Computed values

When AlCu5Si [Cmcm] is calculated with r2SCAN, the density of electronic states at εF is 0.23 per eV per atom.
When elpasolite GdNaCs2F6 is calculated with r2SCAN, the NV (300 K) is 2.4e+21 per cm³, the spacing between the uppermost valence band and the next one of like spin is 0.00 eV and the splitting between the highest spin-up and highest spin-down valence states is 0.78 eV.
When V2SiTe4 [P21/c] is calculated with r2SCAN+rVV10, the Vzz(Si) is -5.22 ×10²¹ V/m² and the EFG asymmetry (Si) is 0.57.
When Y2NiIr4Ga3 [P-4m2] is calculated with r2SCAN, the absolute value of the spin moment μS at the Ni site (SOC included) is 0.57 Bohr magnetons and the total spin moment (SOC included) is 0.79 μB per formula unit.
When Sn2Ti6P [P-62m] is calculated with r2SCAN, the intensity reflection coefficient at 450 nm is 50 %, the intensity reflection coefficient at 550 nm is 46 %, the intensity reflection coefficient at 633 nm is 55 % and the intensity reflection coefficient at 650 nm is 58 %.
We ran r2SCAN+rVV10 on Sn2ScNaF8 [P-1] and found that its average electron effective mass is 0.86 m_0.
We ran r2SCAN on InZn2Au6 [C2/m] and found that its unscreened Drude plasma energy is 7.06 eV, its lowest bare plasma energy over all polarisations is 6.68 eV, its localized surface plasmon resonance quality factor −ε1/ε2 at 633 nm is 2.0, its absorptance averaged over the solar spectrum in the opaque limit is 18 %, its luminous transmittance of a 10 nm thick film is 30 % and its width of the hyperbolic frequency range is 0.00 eV.
We ran r2SCAN on Bi2Ga2Au5 [P-1] and found that its absolute value of eQV_zz/h at the bismuth nucleus is 227 MHz and its highest nuclear quadrupole resonance frequency of bismuth is 37.4 MHz.
We ran r2SCAN on Sn3GaMg4 [Pmm2] and found that its average volume per atom is 23.8 Å³ per atom.
When ReK2Br2Cl4 [C2/m] is calculated with r2SCAN+rVV10, the average electron effective mass is 2.50 m_0.
When AlPd2Mg [P4/mmm] is calculated with r2SCAN (remark: metallic, and in good metals electrons carry most of the heat), the bulk modulus divided by modulus of rigidity is 2.84, the longitudinal wave speed cL is 5.03 km s⁻¹, the transverse sound velocity is 2.46 km s⁻¹, the mean acoustic wave velocity is 2.76 km s⁻¹, the ΘD is 334 K and the κ_min is 0.91 W/m-K.
We ran r2SCAN on BaZn2Sn2 [I4/mmm] and found that its Ba 5p electron count per atom (filled states) is 6.0, its barium 5p band centre (filled states only, Fermi level at zero) is -14.14 eV, its Zn 3d electron count per atom (filled states) is 10, its zinc 3d band centre (filled states only, Fermi level at zero) is -7.69 eV, its Sn 5s electron count per atom (filled states) is 1.7 and its tin 5s band centre (filled states only, Fermi level at zero) is -7.68 eV.
When Sn3NbHf4 [I4/mcm] is calculated with r2SCAN, the 400–700 nm absorption cross section per volume of a sphere in water in the small-particle limit is 12 μm²/μm³ and the 700–1350 nm absorption cross section per volume of a sphere in water in the small-particle limit is 6.4 μm²/μm³.
When NaLiCeS3 [P21/m] is calculated with r2SCAN, the average volume per atom is 22.0 Å³ per atom.
When La3Au4Ga4 [Immm] is calculated with r2SCAN, the Fermi-level DOS including spin-orbit effects is 0.62 per eV per atom.
When NbSeI3 [C2/c] is calculated with r2SCAN+rVV10, the E_form is -0.63 eV/atom.
We ran r2SCAN on Fe2MgB6 [Immm] and found that its largest magnetic moment from the spin density integrated over an atomic sphere is 1.25 Bohr magnetons.
When TiU3Tl2O12 [R-3m] is calculated with r2SCAN, the average electron effective mass is 11.00 m_0.
When Hg5Te4S [R3m] is calculated with r2SCAN+rVV10, the Im ε_inter at ħω = 0.5 eV is 3.7, the Im ε_inter at ħω = 0.75 eV is 4.4, the Im ε_inter at ħω = 1 eV is 4.7, the Im ε_inter at ħω = 1.25 eV is 4.6, the Im ε_inter at ħω = 1.5 eV is 5.6 and the Im ε_inter at ħω = 2 eV is 11.
We ran r2SCAN+rVV10 on ZrRb2Cl4F2 [C2/m] and found that its F 2p electron count per atom (filled states) is 5.6 and its barycentre of the filled part of the F 2p band referenced to the valence band edge Ev is -2.88 eV.
When Rb2PbCdF6 [Fm-3m] is calculated with r2SCAN, the Cd 4d electron count per atom (filled states) is 9.9, the barycentre of the filled part of the Cd 4d band referenced to the valence band edge Ev is -6.21 eV, the F 2p electron count per atom (filled states) is 5.7 and the barycentre of the filled part of the F 2p band referenced to the valence band edge Ev is -3.17 eV.
When C12H8IN3 [P-1] is calculated with r2SCAN+rVV10, the elastic tensor component C45 is -1.1 GPa, the elastic tensor component C46 is 0.2 GPa and the elastic tensor component C56 is 0.8 GPa.
When C6H22CuN4O8 [P-1] is calculated with HSE06, the calculated min. direct gap is 4.87 eV.
We ran r2SCAN+U+rVV10 on C2H7CoO8P [P2_1/c] and found that its magnetic moment is 0.00 Bohr magnetons per atom.
We ran r2SCAN on Co4FeSc [F-43m] and found that its density of electronic states at εF is 0.93 per eV per atom.
When CuMgScSe3 [P21/m] is calculated with r2SCAN + SOC, the magnitude of the valence-band spin splitting is 0.00 meV, the valence-band spin-splitting constant is 0.00 eV Å, the conduction-band spin splitting is 0.00 meV and the conduction band spin splitting parameter αc is 0.00 eV Å.
When Fe2P3Se [Pm] is calculated with r2SCAN, the Fe–P nearest-neighbor distance is 2.19 angstrom, the shortest P–P bond length is 2.25 angstrom and the Fe–Se nearest-neighbor distance is 2.33 angstrom.
When Np2Se5 [P42/nmc] is calculated with r2SCAN, the density is 8.77 g/cm3.
When PtCo4Ti5 [P4/mmm] is calculated with r2SCAN, the average volume per atom is 13.8 Å³ per atom.
When Ag3Cu2F7 [I4/mmm] is calculated with r2SCAN+U, the average volume per atom is 13.2 Å³ per atom.
We ran r2SCAN+rVV10 on La2CaAs2 [P4/mbm] and found that its plasma energy is 1.65 eV, its root mean square (RMS) electron velocity on the Fermi surface is 3.04 ×10⁵ m/s, its interconnect figure of merit ρλ is 57.7 ×10⁻¹⁶ Ω m², its min. plasma freq. is 1.50 eV, its ħω_p (max) is 1.71 eV and its resistivity × MFP along the best axis is 50.6 ×10⁻¹⁶ Ω m².
We ran r2SCAN+rVV10 on PaCeTe4 [Imm2] and found that its magnetic moment is 0.33 Bohr magnetons per atom.